According to r2SCAN, vacancy-mediated migration of iron in molybdenum monocarbide (MoC) (P-6m2, hexagonal) (on the C sublattice, in a pair with one C vacancy) (remark: this method missed its lab check; a lower path may be missing) has an activation energy of diffusion at a fixed vacancy concentration of 2.35 eV.

According to ωB97X-D3(BJ), gaseous Ru(CO)4(py) (name: tetracarbonyl(pyridine)ruthenium) has a Hirshfeld atomic charge of Ru of 0.16 e, a minimum Hirshfeld fragment charge of one carbonyl ligand of -0.12 e, a most positive Hirshfeld charge on a single CO ligand of -0.05 e and a Hirshfeld population charge on the pyridine ligand of 0.24 e.

At the RPBE ΔSCF on r2SCAN+rVV10 geometries level, a surface Ta atom (bonded to H and 10 Ta, and to Si of the adsorbate; 0.1 Å above the adsorbate-free surface's top heavy atom) beside reacted SiH(NMe2)3 (split into C6H18N3Si (on Ta) and H (on Ta)) on clean Ta(110) (adsorption density 0.81 nm⁻²) (remark: its lab check passed, but had no case like this; other products may be lower) shows a Ta 4f7/2 binding energy (referenced to the Fermi level, calibrated to one measured line) of 21.87 eV and a Ta 4f7/2 chemical shift referenced to the substrate's own Ta 4f7/2 line of 0.30 eV.

According to r2SCAN with half a core hole, an O atom (of a hydroxyl; neighbours Ga at 1.92 Å (which has 4 O), In at 2.13 Å (6 O); H at 0.976 Å; 0.98 Å from the defect) at interstitial H (charge +1; as a hydroxyl; nearest metals Ga at 2.5 Å, In at 2.6 Å, Ga at 2.7 Å, Ga at 2.8 Å and In at 3.2 Å) in amorphous In-Ga oxide (In:Ga = 1:2) (1 eV broadening, energy scale calibrated to ZnO's measured peak) (remark: not checked against measurements; a learned potential made the glass) has an oxygen K-edge photoabsorption cross section at peak 1 of 3 of 0.50 Mb, a maximum cross-section σ_max of O K-edge absorption peak 2 of 3 of 1.64 Mb and a σ_abs at the 3rd of 3 O K-edge peaks of 0.62 Mb.